RPBE//r2SCAN+rVV10 run on hydroxylated (-111) surface of monoclinic HfO2 (2.3 μ1-OH and 2.3 bridging OH per nm²) with 4.6 HCl per nm² adsorbed, removal of one surface atom as HfCl4(g), in-plane supercell area: 1.31 nm2 (remark: not checked against measurements; an upper bound) finished: removal energy (at the easiest site found, with any ligands taken from the surface) = 2.63 eV
HSE06//r2SCAN+rVV10 run on Si(111), each top Si atom capped by one H, after adsorption of 1.7 HF nm⁻², removal of one surface atom as SiF2(g), in-plane supercell area: 1.15 nm2 (remark: not checked against measurements; a rebuilt layer, which a real surface needn't reach; an upper bound) finished: removal energy (at the easiest site found, with any ligands taken from the surface) = 1.52 eV